Formula; Space group; Theory; Remark; Energy of mixing from Ba6SSe3Te2 and Sr6SSe3Te2 in the C2/m structure [meV/atom]
Ba5SrSSe3Te2; No. 8; vdW-DF-C09; doubtful: it includes the strain energy of another functional's geometry; 1.955